DFT results

1. clean (111) surface of iridium, surface Ir atom (bonded to 9 Ir, and to C of the adsorbate; 0.1 Å above the adsorbate-free surface's top heavy atom; one of 2 alike) beside the adsorbed product of the step Ru(EtCp)2 → C14H17Ru* + H* (Ru(EtCp)2 dissociates at a C-H bond of an ethyl's CH3), coverage 0.98 per nm²: r²SCAN on r²SCAN+rVV10 geometries (remark: the product may have lower forms) ground-state Bader charge of Ir 0.07 e, Bader charge on core-ionised Ir, counting the hole's positive charge -0.11 e, peak-to-peak variation of the initial-state iridium 4f7/2 shift among like atoms 0.13 eV